With r2SCAN, we obtain for the (110) facet of tetrataenite (NiFe) (5.2 Å thick film) a N(E) within ~0.2 eV of E_F of 0.802 states/eV per atom, a spin polarisation near the Fermi level of -69.93 % and a maximum local spin moment of 3.187 Bohr magnetons. Calculations on AuLiTe4(010) in #13 (4.4 Å thick film) with PBE+D3(BJ) (remark: doubtful: it includes the strain energy of another functional's geometry) yield a surface formation energy of 0.47 J/m^2. Calculations on TiNbAl6 in #12 with r2SCAN yield a N(E) within ~0.4 eV of E_F of 0.297 states/eV per atom. Calculations on NbMnB2(010) in #38 (4.8 Å thick film) with PBE yield a net magnetic moment μ of 0.58 μB/atom.